amorphous Al2O3 with 7.2×10¹⁴ OH/cm², reaction O-H* + Si2H6 → O-SiH3* + SiH4, surface cell area 1.11 nm², p = 10 Pa
functional: transition-state theory on rev-vdW-DF2//r2SCAN+rVV10
remark: this method missed its lab check on sticking probabilities; one patch of a glass that a learned potential made; other bonds change too; the slab has a lower form
log10 of the reverse rate constant in s⁻¹ (250 °C): -7.5
log10 of the reaction probability per collision (250 °C): -9.2

aqueous cleavage of the Sb-O bond of Sb(OH)2-OSb(OH)2 (a cluster model of the native oxide of a III-V compound of Sb) by OH⁻, with 3 extra explicit water molecules and 1 M etchant, via an associative route
functional: r2SCAN-D4/SMD//B3LYP-D4
remark: this method missed its lab check
Gibbs energy barrier at 25 °C (largest rise from the reactants or any minimum reached first): 20.2 kJ/mol
log10 of the Eyring rate per bond in s⁻¹ (25 °C, 1 mol/L of etchant): 9.3